DFT results

Crystal, Space group, Case, Theory, Remark, Result
GaN, -, "interstitial fluorine (Fᵢ) diffusion, path: the lowest for long-range travel along one line, charge -1", DFT (r2SCAN), a rival form or path lies close; not checked against measurements, diffusion barrier at -1.5% volume change under isotropic (hydrostatic) strain 2.003 eV; diffusion barrier at +1.5% volume change under isotropic (hydrostatic) strain 1.916 eV; migration energy at -2% biaxial strain in the (001) plane 2.454 eV; migration energy at +2% biaxial strain in the (001) plane 1.522 eV; migration energy at -1% strain under uniaxial stress along [100] 2.037 eV; migration energy at +1% strain under uniaxial stress along [100] 1.878 eV
beta-Si3N4, P63/m, "Ar migration by the interstitial mechanism, path: the lowest for long-range travel along one line, charge 0", DFT (r2SCAN), not checked against measurements, diffusion barrier at -1.5% volume change under isotropic (hydrostatic) strain 0.047 eV; diffusion barrier at +1.5% volume change under isotropic (hydrostatic) strain 0.050 eV; migration energy at -2% biaxial strain in the (001) plane 0.060 eV; migration energy at +2% biaxial strain in the (001) plane 0.038 eV; migration energy at -1% strain under uniaxial stress along [100] 0.051 eV; migration energy at +1% strain under uniaxial stress along [100] 0.047 eV
GaP, -, "interstitial carbon (Cᵢ) diffusion, path: the lowest for long-range travel, charge 0", DFT (r2SCAN), not checked against measurements, "diffusion barrier at -1.5% volume change under isotropic (hydrostatic) strain 0.826 eV; diffusion barrier at +1.5% volume change under isotropic (hydrostatic) strain 0.834 eV; minimum hopping barrier among orientations at ε_biaxial = -2% in the (001) plane 1.022 eV; minimum hopping barrier among orientations at ε_biaxial = +2% in the (001) plane 0.790 eV; activation energy for migration in the most favorable orientation, uniaxially stressed along [110] to -1% strain 0.897 eV; activation energy for migration in the most favorable orientation, uniaxially stressed along [110] to +1% strain 0.797 eV"
4H-SiC, P6₃mc, "interstitial arsenic (Asᵢ) diffusion, path: the lowest for long-range travel within one plane, charge +3", DFT (r2SCAN), a rival form or path lies close; not checked against measurements, "diffusion barrier at -1.5% volume change under isotropic (hydrostatic) strain 1.929 eV; diffusion barrier at +1.5% volume change under isotropic (hydrostatic) strain 2.375 eV; migration energy at -2% biaxial strain in the (001) plane 1.654 eV; migration energy at +2% biaxial strain in the (001) plane 2.712 eV; activation energy for migration in the most favorable orientation, uniaxially stressed along [100] to -1% strain 2.036 eV; activation energy for migration in the most favorable orientation, uniaxially stressed along [100] to +1% strain 2.264 eV"
BN, F4̄3m, "interstitial carbon (Cᵢ) diffusion, path: the lowest for long-range travel, charge +2", DFT (r2SCAN), not checked against measurements, "diffusion barrier at -1.5% volume change under isotropic (hydrostatic) strain 1.494 eV; diffusion barrier at +1.5% volume change under isotropic (hydrostatic) strain 1.460 eV; minimum hopping barrier among orientations at ε_biaxial = -2% in the (001) plane 1.802 eV; minimum hopping barrier among orientations at ε_biaxial = +2% in the (001) plane 1.520 eV; activation energy for migration in the most favorable orientation, uniaxially stressed along [110] to -1% strain 1.587 eV; activation energy for migration in the most favorable orientation, uniaxially stressed along [110] to +1% strain 1.403 eV"
Ge, -, "interstitial hafnium (Hfᵢ) diffusion, path: the lowest for long-range travel, charge +2", DFT (r2SCAN), this method missed its lab check, "diffusion barrier at -1.5% volume change under isotropic (hydrostatic) strain 1.596 eV; diffusion barrier at +1.5% volume change under isotropic (hydrostatic) strain 1.425 eV; minimum hopping barrier among orientations at ε_biaxial = -2% in the (001) plane 1.608 eV; minimum hopping barrier among orientations at ε_biaxial = +2% in the (001) plane 1.347 eV; activation energy for migration in the most favorable orientation, uniaxially stressed along [110] to -1% strain 1.547 eV; activation energy for migration in the most favorable orientation, uniaxially stressed along [110] to +1% strain 1.480 eV"
hexagonal La2O3, P-3m1, "Zr migration by the interstitial mechanism, path: the lowest for long-range travel within one plane, charge +4", DFT (r2SCAN), not checked against measurements, "diffusion barrier at -1.5% volume change under isotropic (hydrostatic) strain 1.323 eV; diffusion barrier at +1.5% volume change under isotropic (hydrostatic) strain 1.196 eV; migration energy at -2% biaxial strain in the (001) plane 1.435 eV; activation energy for migration in the most favorable orientation, uniaxially stressed along [100] to -1% strain 1.255 eV; activation energy for migration in the most favorable orientation, uniaxially stressed along [100] to +1% strain 1.207 eV"
Rh, -, "migration of the Ti_Rh–v_Rh pair, path: the lowest for long-range travel", DFT (PBEsol), a rival form or path lies close; this method missed its lab check, "diffusion barrier at -1.5% volume change under isotropic (hydrostatic) strain 2.015 eV; diffusion barrier at +1.5% volume change under isotropic (hydrostatic) strain 1.881 eV; minimum hopping barrier among orientations at ε_biaxial = -2% in the (111) plane 1.996 eV; minimum hopping barrier among orientations at ε_biaxial = +2% in the (111) plane 1.742 eV; activation energy for migration in the most favorable orientation, uniaxially stressed along [100] to -1% strain 1.916 eV; activation energy for migration in the most favorable orientation, uniaxially stressed along [100] to +1% strain 1.842 eV"
MnP-type NiSi, Pnma, "migration of the Ge_Si–v_Si pair, path: the lowest for long-range travel along one line", DFT (PBEsol), a rival form or path lies close; not checked against measurements, diffusion barrier at -1.5% volume change under isotropic (hydrostatic) strain 1.706 eV; diffusion barrier at +1.5% volume change under isotropic (hydrostatic) strain 1.534 eV; migration energy at -2% biaxial strain in the (001) plane 1.750 eV; migration energy at +2% biaxial strain in the (001) plane 1.440 eV; migration energy at -1% strain under uniaxial stress along [100] 1.675 eV; migration energy at +1% strain under uniaxial stress along [100] 1.562 eV
α-Al2O3, R-3c, "N migration by the interstitial mechanism, path: the lowest for long-range travel, charge -3", DFT (r2SCAN), not checked against measurements, "diffusion barrier at -1.5% volume change under isotropic (hydrostatic) strain 2.537 eV; diffusion barrier at +1.5% volume change under isotropic (hydrostatic) strain 2.451 eV; migration energy at -2% biaxial strain in the (001) plane 2.477 eV; migration energy at +2% biaxial strain in the (001) plane 2.467 eV; activation energy for migration in the most favorable orientation, uniaxially stressed along [100] to -1% strain 2.414 eV; activation energy for migration in the most favorable orientation, uniaxially stressed along [100] to +1% strain 2.467 eV"
InP, -, "interstitial ruthenium (Ruᵢ) diffusion, path: the lowest for long-range travel, charge 0", DFT (r2SCAN), a rival form or path lies close; this method missed its lab check, "diffusion barrier at -1.5% volume change under isotropic (hydrostatic) strain 0.513 eV; diffusion barrier at +1.5% volume change under isotropic (hydrostatic) strain 0.489 eV; minimum hopping barrier among orientations at ε_biaxial = -2% in the (001) plane 0.482 eV; minimum hopping barrier among orientations at ε_biaxial = +2% in the (001) plane 0.460 eV; activation energy for migration in the most favorable orientation, uniaxially stressed along [110] to -1% strain 0.512 eV; activation energy for migration in the most favorable orientation, uniaxially stressed along [110] to +1% strain 0.497 eV"
bixbyite In2O3, Ia-3, "Mn migration by the interstitial mechanism, path: the lowest for long-range travel, charge +2", DFT (r2SCAN), the supercell may bias an open shell's anisotropy; not checked against measurements, "diffusion barrier at -1.5% volume change under isotropic (hydrostatic) strain 0.808 eV; diffusion barrier at +1.5% volume change under isotropic (hydrostatic) strain 0.629 eV; minimum hopping barrier among orientations at ε_biaxial = -2% in the (001) plane 0.755 eV; minimum hopping barrier among orientations at ε_biaxial = +2% in the (001) plane 0.507 eV; activation energy for migration in the most favorable orientation, uniaxially stressed along [110] to -1% strain 0.687 eV; activation energy for migration in the most favorable orientation, uniaxially stressed along [110] to +1% strain 0.647 eV"
CaF₂, Fm3̄m, "migration of the O_F–v_F pair, path: the lowest for long-range travel, charge 0", DFT (r2SCAN), not checked against measurements, "diffusion barrier at -1.5% volume change under isotropic (hydrostatic) strain 1.019 eV; diffusion barrier at +1.5% volume change under isotropic (hydrostatic) strain 1.009 eV; minimum hopping barrier among orientations at ε_biaxial = -2% in the (001) plane 0.948 eV; minimum hopping barrier among orientations at ε_biaxial = +2% in the (001) plane 0.879 eV; activation energy for migration in the most favorable orientation, uniaxially stressed along [110] to -1% strain 1.005 eV; activation energy for migration in the most favorable orientation, uniaxially stressed along [110] to +1% strain 0.972 eV"
β-Ga₂O₃, -, "interstitial zinc (Znᵢ) diffusion, path: the lowest for long-range travel along one line, charge +2", DFT (r2SCAN), a rival form or path lies close; an unconfirmed saddle; not checked against measurements, diffusion barrier at -1.5% volume change under isotropic (hydrostatic) strain 0.516 eV; diffusion barrier at +1.5% volume change under isotropic (hydrostatic) strain 0.623 eV; migration energy at -2% biaxial strain in the (001) plane 0.841 eV; migration energy at +2% biaxial strain in the (001) plane 0.460 eV; migration energy at -1% strain under uniaxial stress along [100] 0.600 eV; migration energy at +1% strain under uniaxial stress along [100] 0.541 eV
Si, -, "interstitial tin (Snᵢ) diffusion, path: the lowest for long-range travel, charge +2", DFT (r2SCAN), this method missed its lab check, "diffusion barrier at -1.5% volume change under isotropic (hydrostatic) strain 1.309 eV; diffusion barrier at +1.5% volume change under isotropic (hydrostatic) strain 1.341 eV; minimum hopping barrier among orientations at ε_biaxial = -2% in the (001) plane 1.309 eV; minimum hopping barrier among orientations at ε_biaxial = +2% in the (001) plane 1.342 eV; activation energy for migration in the most favorable orientation, uniaxially stressed along [110] to -1% strain 1.303 eV; activation energy for migration in the most favorable orientation, uniaxially stressed along [110] to +1% strain 1.293 eV"
C54-TiSi₂, -, "interstitial helium (Heᵢ) diffusion, path: the lowest for long-range travel", DFT (PBEsol), a rival form or path lies close; not checked against measurements, diffusion barrier at -1.5% volume change under isotropic (hydrostatic) strain 0.328 eV; diffusion barrier at +1.5% volume change under isotropic (hydrostatic) strain 0.303 eV; migration energy at -2% biaxial strain in the (001) plane 0.319 eV; migration energy at +2% biaxial strain in the (001) plane 0.268 eV; migration energy at -1% strain under uniaxial stress along [100] 0.344 eV; migration energy at +1% strain under uniaxial stress along [100] 0.288 eV